Compound	Symmetry	System	Theory	Remark	Result
single Mg-for-Ta substitution 4.2 Å under the terminating Si plane of TaSi₂(101̄2)	-	-	BEEF-vdW on rescaled rev-vdW-DF2 geometries	the same calculation in rev-vdW-DF2 missed its lab check on pure metals	E_f(Mg_Ta) with respect to solid Mg and Ta 2.91 eV
initially bare InP(110), after adsorbing 12.2 Cl per nm²	-	reaction HCl(g) → Cl(surface) + 1/2 H2(g), 1.47 nm² cell	HSE06//r2SCAN+rVV10	r2SCAN+rVV10 missed its lab check on metals; a rebuilt layer, which a real surface needn't reach	mean ΔE_rxn from zero up to this coverage -0.49 eV
wurtzite-structure Al₀.₇₅Sc₀.₂₅N with 16.7% of its cation sites occupied by La	-	(0001) film at -1% biaxial strain, one quasi-random Al28Sc12La8N48 cell, single domain	r2SCAN+rVV10	this method missed its lab check	clamped-film piezoelectric coefficient d33,f along the film normal 7.42 pm/V
amorphous Si2N2O	-	reaction Si-N + HBr → Si-Br + H-N of one molecule with one Si-N bond, at one 1.72 Å bond picked for a low transition state, with the attacked Si bonded to 1 O and 3 N, and the leaving N to 3 Si at angles of 87° and 122° to the bond	r2SCAN+rVV10	this method missed its lab check on reaction energies; a learned potential made the glass; the attacked bond doesn't fully break	overall reaction energy from the free gas molecule and guest-free glass to the product (negative if downhill) 0.37 eV
aqueous conversion of [Zn(CN)(H2O)5]⁺ (octahedral, singlet, ligand bound by 1 C) to [Zn(CN)(H2O)4]⁺ (trigonal bipyramidal, singlet, ligand bound by 1 C)	-	balanced by liquid water; ligand, in any protonation state: cyanide	LC-ωPBE-D3(BJ)/SMD//B3LYP-D4 with no outer waters	not checked against measurements	ΔG° at 25 °C -9.1 kJ/mol
cation–anion co-doped tetragonal Hf₀.₅Zr₀.₅O₂ (P42/nmc) with Gd on 3.12% of cation sites and F on 1.56% of anion sites	-	stress-free, one quasi-random Zr16Hf15GdO63F cell	HSE06	not checked against measurements	smallest pseudocubic lattice constant 5.081 Å; intermediate pseudocubic lattice constant 5.083 Å; maximum pseudocubic lattice parameter 5.210 Å
Si	Fd3̄m, cubic	undissociated screw dislocation with interstitial H at its core,, Burgers vector 1/2⟨110⟩, line along ⟨110⟩, core structure: glide set, reconstructed with a double period, one defect per 15.4 Å of line	HSE06 on r2SCAN geometries	the same calculation in r2SCAN missed its lab check	binding energy to the dislocation (positive = attractive) at a Fermi level 0.22 eV above the VBM 0.78 eV; binding energy to the dislocation (positive = attractive) at a Fermi level 0.95 eV above the VBM 0.87 eV
gaseous GaH3(NHMe2)	-	name: (dimethylamine)trihydridogallium	B2GP-PLYP-D3(BJ)//ωB97X-D3(BJ)	not checked against measurements; the ion is at best metastable; a dipole-bound anion wouldn't show in this basis	electron affinity (adiabatic, anion in loosely held pieces) -0.59 eV
rutile SnO₂	P4₂/mnm, tetragonal	vanadium substituting for Sn, charge +1, no free-carrier scattering, 1e20 defects/cm³	PBEsol (partly with r2SCAN force constants) + T-matrix and Boltzmann transport	the same calculation in r2SCAN missed its lab check on dopants that give free carriers; the defect's scattering is probably a little low; the change in the bonds probably reaches beyond the atoms calculated	lattice thermal conductivity perpendicular to the c axis at room temperature 26.0 W m-1 K-1; κph(300 K) along c 36.6 W m-1 K-1
Zr₅CuSn₃	P6₃/mcm, hexagonal	r2SCAN structure	PBEsol + Boltzmann transport with a constant mean free path	the same calculation in r2SCAN missed its lab check; may not be converged; so anisotropic that a polycrystal's value can lie far from the mean	apparent carrier density 1/(e·abs(⟨RH⟩)) at 295 K 7.32 ×10²² cm⁻³; 295 K Hall mobility per nm of MFP 0.422 cm²/Vs
amorphous SiO₂ surface model (OH coverage = 4.1 nm⁻²)	-	band of the Si-O stretch of OH bonded to Si (mixed with the bend of OH bonded to Si; wag of SiH2 bonded to two O; the lower in wavenumber of 2 such; one mode per cell) at the reacting site after the step O-H* + O-SiH3* → (O)2SiH2* + H2 (earlier: SiH3(NiPr2) binds at O-H and loses NiPr2 as HNiPr2), 1.5 nm² cell	r2SCAN+rVV10	such values missed their lab check in r2SCAN+rVV10; one small patch, and a learned potential made the glass; the product may have lower forms	harm. freq. 920 1/cm
interstitial boron at the Σ3 (111)[11̄0] symmetric tilt grain boundary in NiAl with the CsCl structure	-	7.04 solute atoms per nm²	r²SCAN	the solute changed the boundary's structure	shortest boron-nickel distance 2.03 Å; shortest boron-aluminum distance 2.17 Å; Bader partial charge on the B solute -1.39 e; additional expansion perpendicular to the boundary plane vs. the clean boundary 0.28 Å
C₂H₄ on the (0001) face of hydroxylated hexagonal La₂O₃ with 10.0 OH/nm²	-	coverage 0.83 per nm², intact	r2SCAN+rVV10	not checked against measurements; one of several forms of this termination; the surface is metastable, as it has a lower form	adsorption energy, defined as E(adsorbate/surface) − E(surface) − E(free adsorbate) -0.36 eV
Al₃Sc	Pm3̄m, cubic	self-supporting film (orientation (100), thickness 0.61 nm), 3 atomic layers, both faces Al-terminated, 300 K, current along [011]	PBEsol on rescaled r2SCAN geometries	not checked against measurements	ballistic conductance divided by width (Gb/W) 5.57 G₀/nm; ballistic Landauer conductance per cross-sectional area G/A 0.706 ×10¹⁵ S/m²; ballistic conductance per area normalized to the bulk value 1.23; σ/σ_bulk (same constant τ) 0.854
gas-phase reaction Ru(CO)4(SMe2) → Ru(CO)3(SMe2) + CO	-	-	CCSD(T)//PBE0-D3(BJ)	-	bond dissociation enthalpy at 298 K 108.6 kJ/mol
(437̄1) twin boundary in hcp Ru	-	-	RPBE	the same calculation in r2SCAN missed its lab check	σGB (grain boundary energy) 1.657 J/m^2